Cs2HfI6 (Fm-3m) by r2SCAN+rVV10 => nearest-neighbour Hf–I distance 2.84 Å, nearest-neighbour Cs–I distance 4.09 Å